crystal; system; method; remark; smallest bond length between C of the adsorbate and Ir of the surface [angstrom]; intramolecular C–H bond length of the adsorbed species [angstrom]
CH2 adsorbed on Ir(111) precovered with 1.9 (EtCp) per nm²; 1.61 nm² cell; rev-vdW-DF2; an adsorbed state may be short-lived; 2.08; 1.10